Simulation summary

According to DFT-HSE06, N on Ge's site next to Sn on Ge's site in diamond-cubic Ge in Fd-3m (at the measured lattice, charge -1, Cs symmetry) (remark: the structure may be metastable in r2SCAN) has a mean bond length d_N–Ge from the defect N to its 2 nearest Ge atoms (64-atom host supercell, 1×1×1 k-mesh) of 1.902 Å.

According to binary-encounter-Bethe (BEB) theory on G0W0 levels//ωB97X-D3(BJ), gaseous Si(SH)4 (name: tetrakis(sulfanyl)silane) (remark: not checked against measurements) has an electron energy at the peak of the ionisation cross section of 60 eV.

According to r²SCAN+rVV10, Pca2₁ HfO$_{2}$ with Ba on 6.25% and Nb on 12.5% of the cation sites (0 GPa, one Hf$_{26}$Nb$_{4}$Ba$_{2}$O$_{64}$ quasirandom supercell, spatially uniform +P to −P switching, tetragonal pathway) (remark: not checked against measurements) has a transition-state energy for polarization switching, relative to the initial polar state of 51.9 meV per formula unit, a ΔE between final and initial polarization states, E$_{final}$ − E$_{initial}$, with dopants kept on their original sites of -21.4 meV per formula unit and a half of the polarisation reversal 2P_s along the c-axis of 53.8 μC/cm2.

At the RPBE level, substitutional Mn at an Al site of the coincidence interface joining Al-terminated θ-phase CuAl$_{2}$(001) to N-terminated WC-structured TaN(0001) (solute coverage 1 atom per 1.08 nm², 3:15 coincidence cell, 15° rotation, TaN strained 0.1% and -3.7%) (remark: not checked against measurements; an idealized interface, with no sites tried inside the TaN) shows a lowest segregation energy, referenced to a substitutional site in bulk CuAl$_{2}$ (negative values favour segregation) of -0.70 eV.

At the DFT-r2SCAN level, the O vacancy next to a B substitutional on Mg in rock-salt magnesium oxide (charge +2, Cs symmetry, atom: the defect's B, with 3 O and 3 Mg as neighbours) shows an on-site force constant along the stiffest axis (all other atoms fixed) of 41.6 eV/Å², an intermediate principal value of the onsite force-constant tensor Φ$_{ii}$ (all other atoms clamped) of 40.2 eV/Å² and an on-site IFC (softest axis, other atoms fixed) of 16.5 eV/Å².

According to PBEsol on rescaled r²SCAN geometries, a free-standing [0001] NW (diameter 1.19 nm) of trigonal Al$_{3}$Ni$_{2}$ in P$\bar{3}$m1, No. 164 (modeled as a periodic Al$_{24}$Ni$_{16}$ cell of 40 atoms) (remark: this method missed its lab check on elements' work functions) has a workfunction ϕ of 4.56 eV.

At the HSE06 on r²SCAN geometries level, a Ga atom (bonded to 4 O; 3.67 Å from the defect) at interstitial H (charge +1; as a hydroxyl; nearest metals Ga at 2.4 Å, Zn at 2.5 Å, Zn at 2.5 Å, Ga at 2.6 Å and Ga at 2.8 Å) in Ga-Zn-O in the amorphous phase (Ga:Zn at. ratio 5:1) (remark: such values missed their lab check; a learned potential made the glass) shows a NQCC C_Q for Ga-71 of -20.5 MHz.

According to LAK on r²SCAN geometries, a Zn atom (bonded to 4 O at 1.93 to 2.05 Å) in amorphous In-Zn oxide (In:Zn = 5:1) (defect-free, quenched sample 3) (remark: such values missed their lab check; a learned potential made the glass) has a ⁶⁷Zn quadrupole coupling constant (C_Q) of 21.6 MHz.

According to HSE06 ΔSCF on r²SCAN geometries, In on Zn's site next to interstitial H in zinc-blende ZnSe in F-43m (charge 0, atom: Se with 3 Zn at 2.46 Å and 1 In at 2.84 Å, 2.8 Å from the defect) (remark: such values missed their lab check, which had only other elements) has a Se 3d binding energy shift with respect to the pristine bulk of -0.06 eV.

At the r²SCAN ΔSCF on r²SCAN+rVV10 geometries level, a C atom (in C5H7O2; bonded to H and 2 C) of reacted acetylacetone (enol) (split into C5H7O2 (on Al) and H (on O)) on α-Al$_{2}$O$_{3}$ with a hydroxylated (1$\bar{1}$02) facet carrying terminal OH at 4.1 nm⁻² and bridged OH at 4.1 nm⁻² (adsorbate coverage of 0.82 per nm²) (remark: not checked against measurements; other products may be lower) shows a ΔBE(C 1s) vs. C bonded to H and 2 C in Hacac(g) of -0.57 eV, an initial-state part of the C 1s shift (relative to C bonded to H and 2 C in gaseous Hacac) of 0.57 eV and a final-state (screening) part of the C 1s shift (relative to C bonded to H and 2 C in gaseous Hacac) of -1.14 eV.

According to DFT-HSE06, a Ta substitutional on Ga in monoclinic gallium(III) oxide (charge +1, spin 1/2, on the Ga site with 6 O at a mean 2.00 Å, about Cs symmetry, nucleus: Ga with 6 O at 1.91 to 2.08 Å, 3.14 Å from the atom with the most spin, mean of 2 alike) (remark: sensitive to the k-mesh) has a nuclear quadrupole coupling constant (NQCC) of gallium-69 of 7.58 MHz, a η of 0.82, an atomic spin population (Voronoi partitioning) of 0.018 electrons, a net s-electron spin within the atom's projector augmented-wave sphere of 0.016 electrons, a local p-channel spin population (PAW-sphere projection) of 0.005 electrons and an atomic d spin population ρ$_{d}$ (PAW sphere) of 0.001 electrons.

According to r²SCAN+rVV10, a surface O atom (bonded to 3 Hf, and to B of the adsorbate; 2.7 Å below the adsorbate-free surface's top heavy atom) beside intact adsorbed BF3 on amorphous HfO2 with 6.7 F per nm² (coverage 0.84 per nm²) (remark: one small patch, and a learned potential made the glass; the surface is metastable, as it has a lower form) has a length of the shortest oxygen–hafnium bond of 2.21 Å, a maximum O–Hf bond length of 2.34 Å and an O–B(ads) bond length of 1.46 Å.